Calculated properties

With r²SCAN+rVV10, we obtain for a C atom (bonded to 3 H and C) of intact adsorbed EtNH2 on p(2×2) asymmetric-dimer reconstruction of clean Si(100) (coverage = 0.85/nm2) a length of the C–H bond of 1.09 Å, a carbon–carbon bond length of 1.51 Å and a height along the surface normal, measured from the adsorbate-free slab's topmost heavy atom of 2.9 Å.